Calculated properties

* amorphous In-Zn oxide (In:Zn = 1:2), Zn atom (bonded to 4 O at 1.91 to 2.05 Å), defect-free, quenched sample 2: r2SCAN with semicore states (remark: such values missed their lab check; a learned potential made the glass) QCC C_Q for Zn-67 41.3 MHz
* a 5-atom Al cluster on Ru(0001), unreacted with the surface: PBEsol (remark: the same calculation in r2SCAN+rVV10 missed its lab check) energy of the heaped or upright form less the flat-lying form 1.92 eV
* a-In–Ga–Zn–O with cation ratio In:Ga:Zn = 1:1:4, Zn atom (bonded to 4 O; 2.47 Å from the defect) at interstitial H (charge -1; as a hydroxyl; nearest metals Zn at 2.5 Å, In at 2.5 Å, Zn at 2.6 Å, Zn at 2.6 Å and In at 2.7 Å): r2SCAN (remark: such values missed their lab check; a learned potential made the glass; it may ionize in a larger cell; metals trap two of the electrons, and in HSE06 such forms are almost never as stable as charge +1; includes a lasting rearrangement of the glass) QCC C_Q for Zn-67 36.7 MHz, EFG asymmetry parameter η 0.26
* Ag (Fm-3m), interstitial F: PBEsol (remark: not checked against measurements) relative formation energy of F (most stable site = 0) 0.61 eV
* oxygen interstitial close to the amorphous HfO2/amorphous InGaZn4O7 interface, 1.9 Å deep in the a-HfO2 layer measured from interface 1, with bonds to 2 Hf and 1 O when charged +2, and to 4 Hf when charged -2: HSE06 (remark: one site in one model; a metastable level; the glass itself may hold the carrier; this method missed its lab check; includes rebonding) ΔQ (0/-1) 17.2 amu^½ Å
* amorphous In-Ga-Zn oxide (In:Ga:Zn = 5:1:6), O atom (bonded to 1 In and 3 Zn; 3.11 Å from the defect) at an O vacancy (charge +2; the missing O was bonded to 4 In; nearest metals In at 1.7 Å, In at 2.1 Å, In at 2.3 Å, In at 2.5 Å and Zn at 3.2 Å): LAK on r2SCAN geometries (remark: such values missed their lab check; a learned potential made the glass; includes a lasting rearrangement of the glass) ¹⁷O C_Q 3.55 MHz
* the aqueous cleavage of the Si-O bond of Si(OSi(OH)3)2F-OSi(OH)3 (a cluster model of SiO2) by HF, 3 further explicit waters, etchant at 1 mol/L, associative path: ωB97M-V/SMD//B3LYP-D4 (remark: this method missed its lab check) largest free energy barrier at 25 °C measured from the reactants or any preceding minimum 53.0 kJ mol⁻¹, decadic logarithm of the Eyring–Polanyi rate per bond in s⁻¹ at 25 °C with etchant at 1 mol dm⁻³ 3.5, base-10 logarithm of the second-order rate constant per bond in L/(mol·s) from the Eyring equation at 25 °C and infinite dilution 3.5
* a-Si4O5N2, one CH4 molecule: transition-state theory on PBE0-D3(BJ) on r2SCAN+rVV10 geometries (remark: not checked against measurements; a learned potential made the glass; uncertain by an order of magnitude or more; a real film may be far more permeable) log10 permeability in mol/(m s Pa) at 25 °C (dilute-gas limit, median of 5 cells) -64.6, log10 permeability in mol/(m s Pa) at 200 °C (dilute-gas limit, median of 5 cells) -46.6, log10 permeability in mol/(m s Pa) at 400 °C (dilute-gas limit, median of 5 cells) -37.2, log10 permeability in mol/(m s Pa) at 900 °C (dilute-gas limit, median of 5 cells) -27.7
* gaseous ZnH(SH)⁻, doublet, anion of: hydrido(sulfanyl)zinc: ωB97X-D3(BJ) ZPVE 0.364 eV
* Ga single atom on suspended monolayer h-BN containing a four-atom vacancy cluster (N + 3 nearest neighbours): RPBE on r2SCAN+rVV10 geometries (remark: the same calculation in r2SCAN+rVV10 missed its lab check) E_ads at the most favorable site, referenced to the isolated atom, positive for binding 4.56 eV, relative energy of the deepest site (zero: adatom on pristine sheet) -4.63 eV
* zinc-blende Si0.5Ge0.5, (V_Ge + V_Si) complex, an ordered alloy, charge -1, spin 1/2, about C1 symmetry, nucleus: Si with 4 Ge at 2.39 to 2.42 Å, 2.39 Å from the atom with the most spin: HSE06 (remark: the ground state is unsure; sensitive to the k-mesh) local spin population from Voronoi analysis 0.045 electrons, net s-electron spin within the atom's projector augmented-wave sphere 0.002 electrons, spin-up minus spin-down p occupation in the atom's PAW sphere 0.011 electrons, atomic d spin population ρ_d (PAW sphere) 0.003 electrons
* aqueous-phase scission of the Si–Si bond in SiH3-SiH3 (a molecular model of silicon) by NH3, direct mechanism with no adduct intermediate, 3 additional explicit waters, etchant concentration 1 mol/L: ωB97M-V/SMD//B3LYP-D4 (remark: this method missed its lab check) electronic energy of the reactant complex relative to the isolated reactants -16.1 kJ mol⁻¹, ΔE_el(INT, bond cleaved, new group on the central atom) vs. separated reactants 78.8 kJ mol⁻¹, electronic energy of the second transition state (2 hydrogen transfers) with respect to the isolated reactants 103.0 kJ mol⁻¹, relative electronic energy of the product complex (separated reactants set to zero) -87.8 kJ mol⁻¹
* gas-phase reaction [Sr(acac)2]2 → 2 Sr(acac)2, acac: acetylacetonato: ωB97M(2)//PBE0-D3(BJ) (remark: not checked against measurements) ΔH_diss(298 K) 180.2 kJ mol⁻¹
* Hf_ad on free-standing ML 2H-MoTe2: r2SCAN+rVV10+SOC (remark: such values missed their lab check) (+2/+1) defect level above the top of the valence band -0.55 eV, (+2/+1) defect level below the bottom of the conduction band 1.59 eV, vacuum-aligned ε(+2/+1) -5.50 eV
* single gas-phase pair of neutral Mg and Al atoms, lowest electronic state found, classical scattering, repulsive part of the potential, vs. center-of-mass energy: scalar-relativistic PBE0 (remark: not checked against measurements) momentum transfer cross-section σ_mt at a collision energy of 100 eV 2.46 Å², momentum transfer cross-section σ_mt at a collision energy of 300 eV 1.35 Å², momentum transfer cross-section σ_mt at a collision energy of 1000 eV 0.568 Å², momentum transfer cross-section σ_mt at a collision energy of 3000 eV 0.224 Å²
* Hf2GaSb3 (P-4m2), r2SCAN-relaxed structure: HSE06 + Boltzmann transport with a constant mean free path (remark: the same calculation in r2SCAN missed its lab check; the mean Hall coefficient's sign depends on the scattering that is assumed; so anisotropic that a polycrystal's value can lie far from the mean) ordinary Hall effect (OHE) coefficient in a weak a-axis magnetic field at 295 K (negative for electrons) 1.81 ×10⁻¹⁰ m³/C, ordinary weak-field Hall coefficient at 295 K with the field along the c axis (negative for electron-like carriers) 2.29 ×10⁻¹⁰ m³/C, directionally averaged low-field Hall coefficient R_0 at T = 295 K 1.97 ×10⁻¹⁰ m³/C